Computed values

formula, space group, system, method, remark, result
gaseous LaO(OH), -, name: hydroxooxolanthanum, ωB97X-D3(BJ), -, shortest La-O distance (center to ligand) 1.930 Å; longest La-O distance (center to ligand) 2.216 Å; O-La-O angle 113 degrees
LaAlO3 perovskite, -, "epitaxial (110) film, 0% in-plane biaxial strain, R-3c symmetry", r2SCAN+rVV10, not checked against measurements; its symmetry isn't settled, strain energy relative to the stress-free cell 0.1 meV per formula unit; mean in-plane stress (positive if tensile) -0.3 GPa
TaSi2, P6_222, "Li dissolved, chemical potentials bounded by the elemental phases or spontaneous vacancy formation, competing compounds not considered", PBEsol on r2SCAN geometries, the same calculation in r2SCAN missed its lab check; this route is in doubt, "equilibrium activation energy of diffusion by Si vacancies, from its most stable site (Ta-rich) 2.26 eV; equilibrium activation energy of diffusion by Si vacancies, from its most stable site (Si-rich) 3.81 eV"
"OH/H-terminated Si(100)-(2×1) (one of each per dimer, all OH on the same side of the dimer row)", -, "surface O atom (bonded to H and Si, and to Zr of the adsorbate; level with the adsorbate-free surface's top heavy atom; one of 2 alike) beside intact adsorbed ZrCl4, θ = 0.85 nm⁻²", r2SCAN ΔSCF on r2SCAN+rVV10 geometries, "its lab check passed, but had no case like this", "core-level O 1s binding energy (from the vacuum level of the adsorbate-free surface, calibrated to one measured line) 537.13 eV"
Al2La, Fd-3m, Cl in an interstitial position (Cl_i), PBEsol, not checked against measurements, "formation energy relative to that of Cl's most stable site (extreme Al-rich limit, where a native defect costs no energy) 2.55 eV; formation energy relative to that of Cl's most stable site (extreme La-rich limit, where a native defect costs no energy) 1.73 eV; formation energy relative to that of Cl's most stable site (chemical potentials midway between their two extremes) 1.35 eV"
GaSb-I, -, "Mg on the Ga site (Mg_Ga), chemical potentials referenced to the elemental phases", HSE06, an unsure finite-size correction; not checked against measurements, formation energy with Fermi level in mid gap 0.11 eV; most stable charge with Fermi level in mid gap -1 e; formation energy with Fermi level at valence band top (charge -1) 0.55 eV
bare Mo(110) surface relative to amorphous SiO2 with 4.1 OH nm⁻², -, "initial uptake of Mo(C6H6)2 after the inhibitor bis(dimethylamino)dimethylsilane (100 Pa; a layer with a one-molecule gap in each cell wherever it stays), gas-phase precursor at a pressure of 10 Pa", transition-state theory on optB88-vdW//r2SCAN+rVV10 (no better than guessing on published processes), "r2SCAN+rVV10 missed its lab check on sticking probabilities; first steps on ideal surfaces, not a film's selectivity; one patch of a glass that a learned potential made; the limits are for a further step that takes 1 s or no time; the slab has a lower form; this approach missed its lab check on selectivity; uptake on Mo(110) may be too high; uptake on SiO2 is rough", lower limit of log10 of the uptake rate on Mo(110) over that on SiO2 (350 °C) 11.5; upper limit of log10 of the uptake rate on Mo(110) over that on SiO2 (350 °C) 13.0
dissociation of adsorbed CH2CHCHCH2 into CH2CHCHCH* and H* on Si-terminated C54 TiSi2(111), -, -, rev-vdW-DF2, not checked against measurements; the surface itself rearranges, reaction energy (each species adsorbed separately) -0.01 eV
reaction Ru(dmbd)* + O* → Ru(CH3C(CH2)C(CH2)CH2)* + OH* on Ru(10-15), -, "dmbd: 2,3-dimethylbutadiene", rev-vdW-DF2, this method missed its lab check, activation barrier from the separately adsorbed reactants 1.42 eV
rutile SnO2, P4_2/mnm, "native O interstitial (O_i), charge +1, spin 1/2, about C1 symmetry, nucleus: Sn with 7 O at 1.94 to 2.34 Å, 2.28 Å from the atom with the most spin", HSE06, the isotropic part lacks core polarization, principal ¹¹⁹Sn hyperfine value (smallest in size) -7.07 MHz; principal ¹¹⁹Sn hyperfine value (middle in size) -8.13 MHz; principal ¹¹⁹Sn hyperfine value (largest in size) -8.39 MHz
cyclo[CH(SiCl2)CHCHCHCH](a) → Cp(a) + SiCl2(a) step on a CoSi(100) slab with mixed Co–Si termination, -, -, harmonic transition-state theory on r2SCAN+rVV10//rev-vdW-DF2, the same calculation in rev-vdW-DF2 missed its lab check on barriers; the slab's lower magnetic state isn't used, "log10 of the forward rate constant in s⁻¹ (200 °C) 5.9; log10 of the forward rate constant in s⁻¹ (300 °C) 7.2; log10 of the forward rate constant in s⁻¹ (400 °C) 8.2; log10 of the backward rate constant in s⁻¹ (300 °C, per site at unit coverages) 8.5"
gaseous B(SH)⁻, -, "doublet, anion of: (sulfanyl)boron", ωB97X-D3(BJ), -, harmonic wavenumber (mode 1 of 3 in ascending order) 602 cm-1; harmonic wavenumber (mode 2 of 3 in ascending order) 750 cm-1; harmonic wavenumber (mode 3 of 3 in ascending order) 2192 cm-1
180° DW on (10-10) in wurtzite-type CuBr, -, "zigzag inversion domain boundary of IDB* type, (0001) biaxial strain of -3%", HSE06 on r2SCAN+rVV10 geometries, not checked against measurements; small changes of the gap are unreliable, "calculated band gap (of a single domain, on the supercell's k-mesh) 2.21 eV; calculated band gap (with the walls, on the supercell's k-mesh) 2.13 eV; valence band edge relative to a single domain's -0.04 eV; conduction band edge relative to a single domain's -0.12 eV"
H elimination from cyclo[C(CHCH3)CHCHCHCH]* to give cyclo[C(CHCH2)CHCHCHCH]* + H* on the Si-terminated (011) face of IrSi (b < a < c), -, -, optB88-vdW//rev-vdW-DF2, not checked against measurements, reaction energy (each species adsorbed separately) 0.43 eV
amorphous HfO2 sandwiched between TiN(001) electrodes with 5.2 additional O atoms/nm², -, O atom (bonded to 1 Si at 1.66 Å and 2 Hf at 2.09 to 2.17 Å; bonded to the added Si; 3.9 Å into the amorphous HfO2 from the electrode's outer plane) at Si on Hf's site (3.1 Å into the amorphous HfO2 from the electrode's outer plane) in a stack, LAK ΔSCF on r2SCAN geometries, "atoms' shifts narrowly missed their lab check; one small model of the interface; the stack has a lower, rebuilt form; the shift's zero is unsure by a few tenths of an eV", core-level O 1s binding-energy shift (relative to the mean line 3 to 5.5 Å from the metal in the amorphous HfO2 without the defect) 0.37 eV
dissociation of adsorbed SiH2 into adsorbed SiH and H on Ir(211), -, -, non-spin-polarized r2SCAN+rVV10//rev-vdW-DF2 in VASP, the same calculation in rev-vdW-DF2 missed its lab check; these minima needn't be the lowest, forward barrier from the local minimum just before the transition state 0.048 eV; reverse barrier from the local minimum just after the transition state 1.521 eV
LuCd2, P6/mmm, -, RPBE, the lattice has imaginary phonons at 295 K in one or more functionals, lattice constant a 5.0102 Å; lattice constant c 3.4183 Å
gaseous Mo(NtBu)2Cl2, -, name: bis(tert-butylimido)dichloromolybdenum, B2GP-PLYP-D3(BJ)//ωB97X-D3(BJ), not checked against measurements; spin-contaminated, vertical ionization energy 9.38 eV; adiabatic ionization energy 8.70 eV
"hydroxylated MgO(111), with 13.1 bridging OH per nm²", -, "etch step *Mg + *OH + HCl(g) → *Mg-Cl + H2O(g) (HCl turning OH into H2O), 0.91 nm² surface cell", HSE06-D3(BJ)//r2SCAN+rVV10, not checked against measurements, "reaction energy (from the separated reactants to the separated products) -0.55 eV; reaction energy (from the separated reactants to the adsorbed products, before desorption) -1.02 eV; desorption energy of the gaseous product 0.47 eV"
isolated C⁰–Se⁰ atom pair, -, "b = 0 trajectory on the lowest electronic state found, as a function of relative translational energy", scalar-relativistic MP2, not checked against measurements, distance of closest approach (at 1000 eV) 0.3759 Å; distance of closest approach (at 3000 eV) 0.2298 Å
clean Cu(111), -, "C atom (in C5H5; bonded to H and 2 C, and to Cu of the surface; one of 4 alike) of the adsorbed product of the step RuCp2 → Ru(C5H5)* + C5H5*, θ = 1.14 nm⁻²", r2SCAN ΔSCF on r2SCAN+rVV10 geometries, not checked against measurements; the product may have lower forms, "core-level C 1s binding-energy shift (relative to C bonded to H, 2 C and Ru in gaseous RuCp2, after adding the adsorbate-free surface's work function) -1.11 eV; initial-state part of the C 1s shift (relative to C bonded to H, 2 C and Ru in gaseous RuCp2, after adding the adsorbate-free surface's work function) 1.28 eV; final-state (screening) part of the C 1s shift (relative to C bonded to H, 2 C and Ru in gaseous RuCp2, after adding the adsorbate-free surface's work function) -2.39 eV"
clean Mo(110), -, "Co atom (in C6H5CoO; bonded to 6 C, and to 2 Mo of the surface) of the adsorbed product of the step CoCp(CO)2 → Co(C5H5)(CO)* + CO*, θ = 0.89 nm⁻²", r2SCAN+rVV10, the product may have lower forms, shortest bond length Co-C 1.90 Å; longest bond length Co-C 2.09 Å; shortest bond length Co-Mo (to the surface) 2.43 Å; longest bond length Co-Mo (to the surface) 2.62 Å; height above the adsorbate-free surface's top heavy atom 1.9 Å
Ta2N, P-3m1, "randomly placed Ti atoms on Ta sites, 3.0 per 100 lattice sites, or 5% of the Ta sites", PBEsol, -, typical distance from Ti to the nearest Ti 3.45 Å; typical distance from Ti to the nearest N 2.09 Å; typical distance from Ti to the nearest Ta 2.97 Å; typical distance from N to the nearest N 3.07 Å; typical distance from N to the nearest Ta 2.15 Å; typical distance from Ta to the nearest Ta 2.95 Å
amorphous Al2O3 with 7.2 OH per nm², -, "reaction aniline → NHPh* + H* (by N-H scission), 1.11 nm² cell", rev-vdW-DF2//r2SCAN+rVV10, r2SCAN+rVV10 missed its lab check on barriers; one patch of a glass that a learned potential made; other bonds change too; the slab has a lower form, activation barrier (from the adsorbed state) 1.29 eV; transition-state energy (relative to the separated reactants) -0.04 eV